alpha-Al2O3 (R-3c), Ni incorporated on the Al sublattice, charge 0, spin 1/2, about C1 symmetry, nucleus: O with 3 Al at 1.85 to 1.96 Å and 1 Ni at 1.98 Å, 1.98 Å from the atom with the most spin by HSE → a_iso(¹⁷O) -33.9 MHz, axial component of the ¹⁷O hyperfine tensor, (A∥ − A_iso)/2 -8.35 MHz, ¹⁷O quadrupole coupling constant 2.66 MHz, ηQ 0.80, spin-up minus spin-down electron count in the atom's Voronoi cell 0.040 electrons, net s-electron spin within the atom's projector augmented-wave sphere 0.004 electrons
ferroelectric orthorhombic HfO2, complex of Si incorporated on the Hf sublattice and the O self-interstitial, charge +1, spin 1/2, about C1 symmetry, nucleus: O with 3 Hf at 1.99 to 2.07 Å, 2.38 Å from the atom with the most spin by r2SCAN on HSE06 geometries (remark: the electron may be partly the host's own; in a test radical the isotropic part was over 25% off the all-electron value) → a_iso(¹⁷O) -10.6 MHz, axial component of the ¹⁷O hyperfine tensor, (A∥ − A_iso)/2 -8.36 MHz